Nb9Te2S3 (P21/m) by r2SCAN -> mean Bader basin volume (Nb) 16.2 Å³, mean Bader basin volume (Te) 32.4 Å³, mean Bader basin volume (S) 19.4 Å³
AgFe3C4O12 (R32, no. 155) by r2SCAN+U -> mean Bader basin volume (Ag) 17.4 Å³, mean Bader basin volume (Fe) 8.9 Å³, mean Bader basin volume (C) 2.9 Å³, mean Bader basin volume (O) 12.7 Å³
Ga5Co3Zr2 (Ibam, no. 72) by r2SCAN -> mean Bader basin volume (Zr) 14.8 Å³, mean Bader basin volume (Co) 14.1 Å³, mean Bader basin volume (Ga) 15.5 Å³
Ti3IrCu2 (Cmmm) by r2SCAN -> mean Bader basin volume (Ti) 10.2 Å³, mean Bader basin volume (Ir) 22.9 Å³, mean Bader basin volume (Cu) 16.6 Å³
CsV2Br6 (C2/m) by r2SCAN+U+rVV10 -> mean Bader basin volume (Cs) 39.3 Å³, mean Bader basin volume (V) 11.1 Å³, mean Bader basin volume (Br) 36.5 Å³
Rh3LaBAs (Cmcm, no. 63) by r2SCAN -> mean Bader basin volume (La) 20.9 Å³, mean Bader basin volume (Rh) 18.6 Å³, mean Bader basin volume (B) 7.2 Å³, mean Bader basin volume (As) 17.8 Å³
Ga3CuLa (I-4m2, no. 119) by r2SCAN -> mean Bader basin volume (La) 22.5 Å³, mean Bader basin volume (Cu) 16.6 Å³, mean Bader basin volume (Ga) 18.7 Å³
AgCuScY (P4mm, no. 99) by r2SCAN -> mean Bader basin volume (Y) 17.0 Å³, mean Bader basin volume (Sc) 11.9 Å³, mean Bader basin volume (Cu) 24.2 Å³, mean Bader basin volume (Ag) 27.9 Å³